r2SCAN+rVV10 gives Cs2AgAuS2 (C2/m) a formation energy of -0.85 eV per atom.

r2SCAN+rVV10 gives PdCu2Sr2O4Cl2 (No. 139) a volume of 16.6 Å³ per atom.